Simulation summary

* Hf1 S3 Se1 Sn1, isolated sheet, uniaxially strained by +1% along a shortest lattice vector: GGA-PBEsol work function φ 6.22 eV
* TaSTe, sheet, +2% biaxial strain in its plane: GGA-PBEsol (remark: doubtful) work function φ 4.23 eV
* SnCdSe2, sheet, on the lattice of SnGeSe2: GGA-PBE (remark: doubtful) work function φ 4.19 eV
* Co1 Ni1 O4, isolated sheet, ε_xx = +2%, other strain components zero, x ∥ shortest lattice vector: GGA-PBEsol work function φ 7.60 eV
* CoSb2Se4, sheet: GGA-PBEsol work function φ 4.45 eV
* Au1 Ga1 S1 Se1, isolated sheet: PBEsol+D3(BJ) (remark: doubtful) work function φ 5.15 eV
* S1 Se5 Ta3, isolated sheet, in the Mo3Se5S lattice: GGA-PBE (remark: doubtful) work function φ 5.33 eV
* GeSb2S4, sheet, on the lattice of GeSb2Se4: PW91 (remark: doubtful) work function φ 5.31 eV